We ran one-shot HSE06 on r2SCAN+rVV10 orbitals and geometries on a freestanding ZrO2 membrane with (101) faces and 8 cation layers, derived from the polar oIII polymorph (Pca2_1) (polar axis: c, cell: 1x2 (74 Å²), adsorbates: OH⁻ (positive face) and H⁺ (negative face), pairs per cell: 1) (remark: not checked against measurements; sensitive to the arrangement of H) and found that its shift in bulk-based ionization potential from the bare-slab value (averaged over both surfaces) is -0.28 eV. We ran one-shot HSE06 on r2SCAN+rVV10 orbitals and geometries on a freestanding Hf0.5Zr0.5O2 membrane with (101) faces and 6 cation layers, derived from the polar oIII polymorph (Pca2_1) (polar axis along c, alternating Hf and Zr planes, 3 H2O adsorbed on each surface and 1 H⁺ transferred from the positive to the negative surface per 37 Å² cell) (remark: not checked against measurements; sensitive to the arrangement of H) and found that its shift in bulk-based ionization potential from the bare-slab value (averaged over both surfaces) is -0.83 eV.